First-principles data

## LuNbSe4 (P-6m2), substitutional Ta impurity at the Nb site, biaxial ε∥ = -1% on (0001), doping level 1/4
PBE+D3(BJ) results
unit-cell edge length a: 3.492 Å
cell parameter along the c axis: 13.06 Å
mean dopant-site bond length (CN = 6): 2.602 Å
relative change in mean atomic volume: 0.122 %